When Fe$_{3}$BiO$_{8}$ (R$\bar{3}$m) is calculated with PBE, the net magnetic moment μ is 0.42 μ_B/atom.
We ran r²SCAN on cattierite (CoS$_{2}$) and found that its net magnetic moment μ is 0.33 μ_B/atom. When it is measured, the saturation moment per atom is 0.3 μB (pyrite).
We ran PBE+U on Li$_{2}$V$_{4}$O$_{9}$ (C2/c) and found that its net magnetic moment μ is 0.27 μ_B/atom.
When Ge$_{2}$V$_{2}$Te$_{5}$ (P$\bar{3}$m1) (-1.5% (0001) biaxial strain) is calculated with rVV10, the net magnetic moment μ is 0.45 μ_B/atom.
We ran PBEsol on FeCo$_{3}$Ni$_{3}$Ge (P4mm) (-1.2% strain applied along the [100] axis) and found that its net magnetic moment μ is 0.93 μ_B/atom.
When EuAu2Al2 (P4/nmm) is calculated with PBE+U, the net magnetic moment μ is 0.00 μ_B/atom.
We ran HSE06 on Ba2FeNbO6 (Amm2) (spins alternating (001) planes) and found that its net magnetic moment μ is 0.00 μ_B/atom.
When Mn$_{3}$Co$_{6}$Ga$_{2}$Sn (P$\bar{3}$m1) is calculated with RPBE, the net magnetic moment μ is 1.11 μ_B/atom.
When CrMoN2 (P-3m1) (P-3m1 order with 62% unlike pairs) is calculated with r²SCAN (remark: doubtful), the net magnetic moment μ is 0.06 μ_B/atom.
When La$_{2}$TiFeO$_{6}$ (R$\bar{3}$) is calculated with PBEsol, the net magnetic moment μ is 0.40 μ_B/atom.
We ran PBE+U on Cs$_{2}$LaV$_{2}$O$_{7}$ (P$\bar{1}$) and found that its net magnetic moment μ is 0.08 μ_B/atom.
When Fe8CN (Fm-3m) is calculated with LDA, the net magnetic moment μ is 1.50 μ_B/atom.